{"compound": "Ag2HgGeTe2S2", "space_group": "C2", "method": "G0W0@r²SCAN, before the exciton", "computed band gap by G0W0, before the exciton [eV]": 0.84}
{"compound": "NaNdC2O6", "space_group": "Pmc21, No. 26", "method": "G0W0@r²SCAN, before the exciton", "remark": "4f levels left out", "computed band gap by G0W0, before the exciton [eV]": 7.35}
{"compound": "Na2Ti3O7", "space_group": "P21/m", "method": "G0W0@r²SCAN, before the exciton", "computed band gap by G0W0, before the exciton [eV]": 5.28}
{"compound": "ZnSrO2", "space_group": "Pnma, No. 62", "method": "G0W0@r²SCAN, before the exciton", "computed band gap by G0W0, before the exciton [eV]": 4.47}
{"compound": "Mg3MoO6", "space_group": "R3", "method": "G0W0@r²SCAN, before the exciton", "computed band gap by G0W0, before the exciton [eV]": 4.50}
{"compound": "Th(SeO3)(SeO4)", "space_group": "P21/c", "method": "G0W0@r²SCAN, before the exciton", "computed band gap by G0W0, before the exciton [eV]": 7.37}
{"compound": "In2PbO5", "space_group": "Cmcm, No. 63", "method": "G0W0@r²SCAN, before the exciton", "computed band gap by G0W0, before the exciton [eV]": 1.72}
{"compound": "rhombohedral Al4C3", "space_group": "R-3m, No. 166", "method": "G0W0@r²SCAN, before the exciton", "computed band gap by G0W0, before the exciton [eV]": 2.40}
{"compound": "cristobalite-type BPO4", "method": "G0W0@r²SCAN, before the exciton", "computed band gap by G0W0, before the exciton [eV]": 11.25}
{"compound": "HgCd3S4", "space_group": "P-43m", "method": "G0W0@r²SCAN, before the exciton", "computed band gap by G0W0, before the exciton [eV]": 1.77}
{"compound": "ZrMgN2", "space_group": "I41/amd, No. 141", "method": "G0W0@r²SCAN, before the exciton", "computed band gap by G0W0, before the exciton [eV]": 1.65}
{"compound": "ZnLa2BaO5", "space_group": "I4/mcm, No. 140", "method": "G0W0@r²SCAN, before the exciton", "computed band gap by G0W0, before the exciton [eV]": 5.36}
{"compound": "W2Ag3Na3O6F6", "space_group": "R-3, No. 148", "method": "G0W0@r²SCAN, before the exciton", "computed band gap by G0W0, before the exciton [eV]": 4.30}
{"compound": "CsIO3", "space_group": "R3m, No. 160", "method": "G0W0@r²SCAN, before the exciton", "computed band gap by G0W0, before the exciton [eV]": 5.50}
{"compound": "ilmenite-type TiZnO3", "method": "G0W0@r²SCAN, before the exciton", "computed band gap by G0W0, before the exciton [eV]": 5.06}
{"compound": "Mo2Te3Se", "space_group": "P3m1, No. 156", "method": "G0W0@r²SCAN, before the exciton", "computed band gap by G0W0, before the exciton [eV]": 0.94}
{"compound": "ZnAl2O4 spinel", "space_group": "Fd-3m", "method": "G0W0@r²SCAN, before the exciton", "computed band gap by G0W0, before the exciton [eV]": 7.21}
{"compound": "Rb2NaZn2H5C4O14", "space_group": "P21/c, No. 14", "method": "G0W0@r²SCAN, before the exciton", "computed band gap by G0W0, before the exciton [eV]": 7.77}
{"compound": "SrSiO3", "space_group": "P-1", "method": "G0W0@r²SCAN, before the exciton", "computed band gap by G0W0, before the exciton [eV]": 7.56}
{"compound": "Mg3TeO6", "space_group": "R-3", "method": "G0W0@r²SCAN, before the exciton", "computed band gap by G0W0, before the exciton [eV]": 6.44}
{"compound": "SbPO2F6", "space_group": "P-1, No. 2", "method": "G0W0@r²SCAN, before the exciton", "computed band gap by G0W0, before the exciton [eV]": 9.38}
{"compound": "Rb2CdO2", "space_group": "Pbcn", "method": "G0W0@r²SCAN, before the exciton", "computed band gap by G0W0, before the exciton [eV]": 3.20}
{"compound": "GaIn3O6", "space_group": "Ia-3, No. 206", "method": "G0W0@r²SCAN, before the exciton", "computed band gap by G0W0, before the exciton [eV]": 3.07}
{"compound": "SrBi2O6", "space_group": "P-31m", "method": "G0W0@r²SCAN, before the exciton", "computed band gap by G0W0, before the exciton [eV]": 3.10}